DFT-r2SCAN run on Na4Li3Mn5O12 (space group C2/m) finished: net magnetic moment μ = 0.75 Bohr magnetons per atom
DFT (LDA) run on PbZnNiFe (space group P4mm) finished: net magnetic moment μ = 0.68 Bohr magnetons per atom
DFT (LDA) run on KRbMn2O3 (space group R-3m), at 3 GPa finished: net magnetic moment μ = 1.13 Bohr magnetons per atom
DFT-PBEsol run on NbCrSe2O10 (space group P4) finished: net magnetic moment μ = 0.13 Bohr magnetons per atom